- As<sub>2</sub>BiLi<sub>12</sub>P in Imm2, uniaxially strained by -1.2% along [010]: PET-OMAD-S (machine-learned potential) energy relative to the unstrained cell 0.672 meV/atom, uniaxial stress, positive in tension -1.096 GPa
- Sr2Os4GeP3 in Amm2, at 9 GPa: r²SCAN longest distance from Os to its first shell of neighbours 2.450 Å, change in volume -8.556 %
- Pt<sub>2</sub>S<sub>10</sub>Ti<sub>2</sub>V in P-3m1, with the lattice vectors of VSn<sub>2</sub>Pt<sub>2</sub>S<sub>10</sub>: r²SCAN+D3(BJ) net moment 0.07 μB per atom
- PtS<sub>8</sub>Sn<sub>2</sub>V in P-3m1: SCAN net moment 0.08 μB per atom
- BaLa2Fe in R-3m: r²SCAN elastic constant C44 5.20 GPa
- TiB in Pnma, +1.2% biaxial strain in the (010) plane: CHGNet 0.3.0 (machine-learned potential) energy relative to the unstrained cell 2.223 meV/atom, mean in-plane stress, positive in tension 2.683 GPa
- NbIr2Al5 in I4/mmm, on the lattice of NbNi2Al5: HSE bulk modulus 229 GPa
- cadmium metaborate (CdB<sub>2</sub>O<sub>4</sub>) in I4/m, uniaxially strained by -2.4% along [001]: DFT-LDA mean electron mass 0.59 electron masses
- NbTaW<sub>2</sub> in Pmmm, +3% (001) biaxial strain: r²SCAN density of states within about 0.2 eV of the Fermi level 0.676 states/eV per atom, mean Fermi velocity 6.663 10⁵ m/s, energy relative to the unstrained cell 25.46 meV/atom, mean in-plane stress, positive in tension 8.453 GPa
- AlMoNiTa in F-43m, uniaxially strained by +1.5% along [001]: TPSS density of states within about 0.2 eV of the Fermi level 0.480 states/eV per atom, mean Fermi velocity 2.233 10⁵ m/s, energy relative to the unstrained cell 1.807 meV/atom, uniaxial stress, positive in tension 2.656 GPa
- Pb<sub>6</sub>S<sub>5</sub>Se in C2/m, uniaxially strained by -0.8% along [100]: r²SCAN theoretical band gap 0.61 eV
- Dy2BiO2 in I4/mmm: HSE theoretical band gap 0.00 eV [observed: band gap 0 eV (ThCr2Si2 type, a metal, no gap)]
- Al<sub>2</sub>F<sub>3</sub> in C2/m: AM05 density of states within about 0.2 eV of the Fermi level 0.058 states/eV per atom
- Fe14CoCd in Cmmm, +1.2% biaxial strain in the (001) plane: r²SCAN lattice constant a 5.897 Å, lattice constant b 8.352 Å, lattice constant c 8.037 Å, density 7.998 g/cm³, mean distance to the nearest neighbour 2.459 Å, shortest distance from Fe to its first shell of neighbours 2.390 Å
- C22H12N2O2S in P-1, at 0.5 GPa: DD-r²SCANH theoretical smallest direct gap 2.367 eV
- BCl<sub>5</sub>GeH<sub>3</sub>NSi in P2<sub>1</sub>/m: r²SCAN+D3(BJ) volume 19.8 Å³ per atom
- Be<sub>2</sub>SSe in I-42d, -1% (100) biaxial strain: GLLB-SC hole mass (harmonic mean over directions) 0.469 m_e
- In3NP2 in P3m1, +1.6% biaxial strain in the (0001) plane: r²SCAN energy relative to the unstrained cell 5.093 meV/atom, mean in-plane stress, positive in tension 2.369 GPa
- Ta2Mo5 in R-3m, +1% biaxial strain in the (10-10) plane: r²SCAN lattice constant a 4.487 Å, lattice constant c 19.62 Å, density 12.14 g/cm³, mean distance to the nearest neighbour 2.714 Å, shortest distance from Ta to its first shell of neighbours 2.737 Å, longest distance from Ta to its first shell of neighbours 3.201 Å
- AsMgNi in F-43m, with the lattice vectors of NiZnAs: PET-OMat-S (machine-learned potential) bulk modulus 118 GPa
- Al<sub>4</sub>V<sub>2</sub>Y in I4/mmm, with the lattice vectors of YTi<sub>2</sub>Al<sub>4</sub>: r²SCAN density of states within about 0.2 eV of the Fermi level 0.583 states/eV per atom
- CP<sub>5</sub>Ta<sub>6</sub> in Amm2: r²SCAN energy of formation -0.37 eV per atom
- Co<sub>4</sub>Nb<sub>5</sub>W in P4/mmm: HSE lowest optical phonon at the zone centre (negative if imaginary) 32.94 cm⁻¹
- Ag<sub>5</sub>Co<sub>4</sub>Nb in P4/mmm: r²SCAN (remark: doubtful: it includes the strain energy of another functional's geometry) energy of formation 0.42 eV per atom